First-principles data

## TaMn2Si [Fm-3m]
optB86b-vdW results
remark: doubtful: it includes the strain energy of another functional's geometry
formation energy: -0.43 eV/atom

## Ni2GaSi [P4/mmm]
DFT-r2SCAN results
formation energy: -0.37 eV/atom

## LaNi2SbN [Cmcm]
DFT-HSE06 results
remark: doubtful: it includes the strain energy of another functional's geometry
formation energy: -0.67 eV/atom

## VCr8 [I4/mmm]
DFT (LDA) results
remark: doubtful: it includes the strain energy of another functional's geometry
formation energy: -0.02 eV/atom

## YScAs [P4/nmm]
r2SCAN+SOC results
formation energy: -1.21 eV/atom

## La2In [Pnma]
TM results
remark: doubtful: it includes the strain energy of another functional's geometry
formation energy: -0.41 eV/atom

## LiCuIn4As2S4 [Pmn21]
PBEsol+D3 results
remark: doubtful: it includes the strain energy of another functional's geometry
formation energy: -0.58 eV/atom

## Mg2Pd4AuBi [R-3m]
DFT-r2SCAN results
formation energy: -0.47 eV/atom

## SnSi3 [P1]
BEEF-vdW results
remark: doubtful: it includes the strain energy of another functional's geometry
formation energy: 0.28 eV/atom

## Co6Pd2Ni [C2/m]
DFT-PBEsol results
formation energy: 0.05 eV/atom

## Sr2In3 [Fdd2]
PET-OMAD-S (machine-learned potential) results
formation energy: -0.46 eV/atom

## HfAsP [P4/nmm]
DFT-HSE06 results
remark: doubtful: it includes the strain energy of another functional's geometry
formation energy: -0.94 eV/atom